La4GaC in Cmc21 was studied in r2SCAN meta-GGA (remark: metallic, and in good metals electrons carry most of the heat), where its bulk over shear modulus equals 2.74, its longitudinal sound speed equals 3.05 km/s, its transverse sound speed equals 1.51 km/s, its mean sound speed equals 1.70 km/s, its Debye temperature equals 165 K and its minimum lattice thermal conductivity equals 0.36 W/(m K).
cubic Sc6Os7Al16 in Fm-3m, #225 was studied in r2SCAN meta-GGA (remark: metallic, and in good metals electrons carry most of the heat), where its bulk over shear modulus equals 1.75, its longitudinal sound speed equals 6.09 km/s, its transverse sound speed equals 3.46 km/s, its mean sound speed equals 3.85 km/s, its Debye temperature equals 453 K and its minimum lattice thermal conductivity equals 1.1 W/(m K).
monoclinic Ba3Al2Te6 in C2/c, #15 was studied in r²SCAN+rVV10, where its bulk over shear modulus equals 1.97, its longitudinal sound speed equals 2.93 km/s, its transverse sound speed equals 1.61 km/s, its mean sound speed equals 1.80 km/s, its Debye temperature equals 161 K and its minimum lattice thermal conductivity equals 0.31 W/(m K).
Within r2SCAN meta-GGA, Nb2FeNiSn2 in I-42d is found to have a bulk over shear modulus of 2.00, a longitudinal sound speed of 5.68 km/s, a transverse sound speed of 3.11 km/s, a mean sound speed of 3.46 km/s, a Debye temperature of 397 K and a minimum lattice thermal conductivity of 0.98 W/(m K).
Within r²SCAN+rVV10, tetragonal Sr4BiNTe in I4mm, #107 is found to have a bulk over shear modulus of 1.69, a longitudinal sound speed of 3.76 km/s, a transverse sound speed of 2.16 km/s, a mean sound speed of 2.40 km/s, a Debye temperature of 226 K and a minimum lattice thermal conductivity of 0.45 W/(m K).
orthorhombic La2Ag4In5 in Immm, #71 was studied in r2SCAN meta-GGA (remark: metallic, and in good metals electrons carry most of the heat), where its bulk over shear modulus equals 2.64, its longitudinal sound speed equals 3.44 km/s, its transverse sound speed equals 1.73 km/s, its mean sound speed equals 1.94 km/s, its Debye temperature equals 200 K and its minimum lattice thermal conductivity equals 0.46 W/(m K).
La4Bi2SbP in P2/m was studied in r²SCAN+rVV10 (remark: metallic, and in good metals electrons carry most of the heat), where its bulk over shear modulus equals 1.72, its longitudinal sound speed equals 3.88 km/s, its transverse sound speed equals 2.22 km/s, its mean sound speed equals 2.47 km/s, its Debye temperature equals 228 K and its minimum lattice thermal conductivity equals 0.44 W/(m K).
Within r2SCAN meta-GGA, Ba2As2TeO9 in P-1 is found to have a bulk over shear modulus of 2.25, a longitudinal sound speed of 3.91 km/s, a transverse sound speed of 2.07 km/s, a mean sound speed of 2.31 km/s, a Debye temperature of 270 K and a minimum lattice thermal conductivity of 0.69 W/(m K).